DFT results

r²SCAN+U+rVV10 predicts that the (101) surface of CaCuF4 (I4/mcm) has a surface formation energy of 0.86 J/m2.